Computed values

Compound, Symmetry, Case, Method, Result, observed
Be(BF₄)₂, "C2, monoclinic", gap: HSE06, the Bethe-Salpeter equation (on r2SCAN's bands), S1 exciton binding energy (BSE) 2.185 eV; energy of the first bright exciton relative to the lowest singlet exciton 586 meV; energy of the first non-dark singlet exciton relative to the lowest singlet 53 meV; first bright exciton's total oscillator strength 0.92 per nm³; lowest bright exciton oscillator strength for optimally polarised light 2.8 per nm³; E(S1) − E(T1) 134.0 meV, -
Cs2ThCl6, Fm-3m, -, the Bethe-Salpeter equation (on r2SCAN's bands), S1 exciton binding energy (BSE) 2.148 eV; energy of the first bright exciton relative to the lowest singlet exciton 366 meV; energy of the first non-dark singlet exciton relative to the lowest singlet 366 meV; first bright exciton's total oscillator strength 0.80 per nm³; lowest bright exciton oscillator strength for optimally polarised light 0.8 per nm³; E(S1) − E(T1) 186.5 meV, -
KBBF (KBe₂(BO₃)F₂), "R32, rhombohedral", -, the Bethe-Salpeter equation (on r2SCAN's bands), S1 exciton binding energy (BSE) 1.416 eV; energy of the first bright exciton relative to the lowest singlet exciton 651 meV; E(S1) − E(T1) 556.2 meV, -
Ba₄Mg₃(CO₃)₆(C₂O₄), "P-1, triclinic", -, the Bethe-Salpeter equation (on r2SCAN's bands), S1 exciton binding energy (BSE) 2.739 eV; energy of the first non-dark singlet exciton relative to the lowest singlet 2266 meV; E(S1) − E(T1) 481.0 meV, -
Hg₂SiO₄, "P4₂/n, tetragonal", -, the Bethe-Salpeter equation (on r2SCAN's bands), S1 exciton binding energy (BSE) 1.395 eV; energy of the first bright exciton relative to the lowest singlet exciton 892 meV; E(S1) − E(T1) 401.5 meV, -
SrAlTaO₅, "C2/c, monoclinic", -, the Bethe-Salpeter equation (on r2SCAN's bands), S1 exciton binding energy (BSE) 1.267 eV; energy of the first bright exciton relative to the lowest singlet exciton 360 meV; first bright exciton's total oscillator strength 0.70 per nm³; lowest bright exciton oscillator strength for optimally polarised light 2.1 per nm³; E(S1) − E(T1) 231.3 meV, -
ZnTaO3F, Amm2, gap: HSE06, the Bethe-Salpeter equation (on r2SCAN's bands), S1 exciton binding energy (BSE) 0.947 eV; energy of the first bright exciton relative to the lowest singlet exciton 460 meV; first bright exciton's total oscillator strength 1.02 per nm³; lowest bright exciton oscillator strength for optimally polarised light 3.1 per nm³; E(S1) − E(T1) 56.9 meV, -
K₄Ac₇Cl₂₅, "Pm, monoclinic", -, the Bethe-Salpeter equation (on r2SCAN's bands), S1 exciton binding energy (BSE) 1.479 eV; energy of the first non-dark singlet exciton relative to the lowest singlet 178 meV; E(S1) − E(T1) 65.0 meV, -
B1 KF, -, gap: G0W0, the Bethe-Salpeter equation (on r2SCAN's bands), S1 exciton binding energy (BSE) 1.741 eV; energy of the first bright exciton relative to the lowest singlet exciton 0.000 meV; first bright exciton's total oscillator strength 8.35 per nm³; lowest bright exciton oscillator strength for optimally polarised light 8.3 per nm³; E(S1) − E(T1) 217.0 meV, exciton binding energy 0.9 eV
AlWO₄, "C2/m, monoclinic", -, the Bethe-Salpeter equation (on r2SCAN's bands), S1 exciton binding energy (BSE) 1.147 eV; energy of the first non-dark singlet exciton relative to the lowest singlet 679 meV; E(S1) − E(T1) 439.3 meV, -
quartz-type BPO₄, -, -, the Bethe-Salpeter equation (on r2SCAN's bands), S1 exciton binding energy (BSE) 1.143 eV; energy of the first non-dark singlet exciton relative to the lowest singlet 83 meV; E(S1) − E(T1) 418.4 meV, -
GeSi₂O₆, "I-42d, tetragonal", gap: G0W0, the Bethe-Salpeter equation (on r2SCAN's bands), S1 exciton binding energy (BSE) 1.533 eV; energy of the first non-dark singlet exciton relative to the lowest singlet 0.000 meV; E(S1) − E(T1) 397.5 meV, -
CsCuO, "Cmcm, orthorhombic", gap: HSE06, the Bethe-Salpeter equation (on r2SCAN's bands), S1 exciton binding energy (BSE) 0.608 eV; energy of the first bright exciton relative to the lowest singlet exciton 17 meV; first bright exciton's total oscillator strength 1.46 per nm³; lowest bright exciton oscillator strength for optimally polarised light 4.4 per nm³; E(S1) − E(T1) 99.1 meV, -
BaBiO₂Cl, "Cmcm, orthorhombic", -, the Bethe-Salpeter equation (on r2SCAN's bands), S1 exciton binding energy (BSE) 0.843 eV; energy of the first bright exciton relative to the lowest singlet exciton 499 meV; energy of the first non-dark singlet exciton relative to the lowest singlet 407 meV; first bright exciton's total oscillator strength 0.97 per nm³; lowest bright exciton oscillator strength for optimally polarised light 2.9 per nm³; E(S1) − E(T1) 215.9 meV, -
LiBaAlF₆, "F-43m, cubic", -, the Bethe-Salpeter equation (on r2SCAN's bands), S1 exciton binding energy (BSE) 1.741 eV; energy of the first bright exciton relative to the lowest singlet exciton 432 meV; energy of the first non-dark singlet exciton relative to the lowest singlet 432 meV; first bright exciton's total oscillator strength 20.82 per nm³; lowest bright exciton oscillator strength for optimally polarised light 20.8 per nm³; E(S1) − E(T1) 286.8 meV, -
Ba2ThO4, Pbam, gap: HSE06, the Bethe-Salpeter equation (on r2SCAN's bands), S1 exciton binding energy (BSE) 0.551 eV; energy of the first bright exciton relative to the lowest singlet exciton 230 meV; first bright exciton's total oscillator strength 0.32 per nm³; lowest bright exciton oscillator strength for optimally polarised light 1.0 per nm³; E(S1) − E(T1) 25.0 meV, -